Computed values

RPBE//rev-vdW-DF2 predicts that the reaction Al(CH3)2Cl* → Al(CH3)2* + Cl* on Al/Cu-terminated η2-CuAl(001) (axes b < c < a) (remark: this method puts whole depositions too far uphill) has a reaction energy with each species adsorbed separately of 0.18 eV.